* reaction MoO2(acac)2* + O* → MoO2(CH3C(O)CC(CH3)O)(acac)* + OH* on Mo(110) precovered with 4.6 O per nm², 1.75 nm² cell, acac: acetylacetonate: harmonic transition-state theory on r2SCAN+rVV10//rev-vdW-DF2 (remark: the same calculation in rev-vdW-DF2 missed its lab check on clean surfaces' barriers; may be too fast, as any rise to the separated fragments isn't counted) log10 of the forward rate constant in s⁻¹ at 200 °C, per site at unit coverages 0.0, log10 of the forward rate constant in s⁻¹ at 300 °C, per site at unit coverages 2.3, log10 of the forward rate constant in s⁻¹ at 400 °C, per site at unit coverages 3.9
* reaction Ru(hfac)2(CO)2* → Ru(hfac)2(CO)* + CO* on Ru(0001) precovered with 12.6 Si per nm², 1.59 nm² cell, hfac: hexafluoroacetylacetonate: harmonic transition-state theory on RPBE//rev-vdW-DF2 (remark: an adsorbed state may be short-lived; the layer has a lower arrangement that the search missed; the surface itself rearranges; the search may have missed a lower arrangement of the layer; may be too fast, as any rise to the separated fragments isn't counted; the reactant is unbound in this method, so this means little) lg(k<sub>fwd</sub>/s⁻¹) at 200 °C -1.2, lg(k<sub>fwd</sub>/s⁻¹) at 300 °C 1.2, lg(k<sub>fwd</sub>/s⁻¹) at 400 °C 2.9
* loss of one H atom from adsorbed CH<sub>3</sub>CHCH<sub>2</sub> to the Rh(100) surface, leaving CH<sub>2</sub>CHCH<sub>2</sub>* and H*: harmonic transition-state theory on r2SCAN+rVV10//rev-vdW-DF2 (remark: the same calculation in rev-vdW-DF2 missed its lab check on barriers) lg(k<sub>fwd</sub>/s⁻¹) at 200 °C 11.5, lg(k<sub>fwd</sub>/s⁻¹) at 300 °C 11.7, lg(k<sub>fwd</sub>/s⁻¹) at 400 °C 11.8, log10 of the backward rate constant in site⁻¹ s⁻¹ at 300 °C and unit coverages 6.1, log10 of the reaction probability per incident gas molecule at 300 °C 0.0
* reaction Ir(C2H4)2(Cp)* → Ir(C2H4)2* + (Cp)* on Ir(211) precovered with 5.5 H per nm², 1.82 nm² cell: harmonic transition-state theory on rev-vdW-DF2 (remark: this method missed its lab check on clean surfaces' barriers; an adsorbate's ring lies on the surface, and has nearly left its metal; the barrier may be far too high, as the path may not begin at the reactant's lowest pose; may be too fast, as any rise to the separated fragments isn't counted) lg(k<sub>fwd</sub>/s⁻¹) at 200 °C -1.2, lg(k<sub>fwd</sub>/s⁻¹) at 300 °C 1.2, lg(k<sub>fwd</sub>/s⁻¹) at 400 °C 2.9